Simulation summary

diamond cubic Si [Fd-3m], Cu on Si's site, charge 0, spin 1/2, about Cs symmetry, nucleus: Si with 3 Si at 2.34 to 2.37 Å and 1 Cu at 2.37 Å, with the most spin, mean of 2 alike; PBEsol on HSE06 geometries (remark: not the lowest state that a search found; not HSE06's ground state; a mean over unlike nuclei or directions; may be spin-contaminated; sensitive to the k-mesh; rough, as it's sensitive to the k-mesh; the isotropic part lacks core polarization); isotropic ²⁹Si hyperfine coupling a -71.4 MHz; axial ²⁹Si hyperfine coupling b (A∥ = a + 2b) -16.6 MHz